Computed values

compound; case; theory; remark; average ECN of Ti; avg. bond length (Ti) [angstrom]; mean QTAIM charge of Ti [e]; change in bond vectors far from the dopant atoms (mean) [angstrom]
a free-standing (-111) film of 6 cation layers cut from monoclinic (P21/c) Hf0.5Zr0.5O2; Hf and Zr in alternate planes, with 2 H2O taken up on each face, doped with 1 Ti for Hf per 44 Å² cell, dopants in the second cation layer at the face with the higher vacuum level before doping; r²SCAN+rVV10; not checked against measurements; 6.0; 2.019; 2.35; 0.01